Computed values

| compound | system | theory | remark | ¹⁷O quadrupole coupling C_Q (eQV_zz/h) [MHz] |
|---|---|---|---|---|
| a-InGaZnO4 (cooling rate 3 K/ps) | O atom (bonded to 3 In and 1 Ga; 3.68 Å from the defect) at an O vacancy (charge +2; the missing O was bonded to 2 In, 1 Ga and 1 Zn; nearest metals In at 2.0 Å, Zn at 2.1 Å, Ga at 2.3 Å, In at 2.8 Å and In at 2.8 Å) | HSE06 on r²SCAN geometries | such values missed their lab check; a learned potential made the glass; includes a lasting rearrangement of the glass | -2.69 |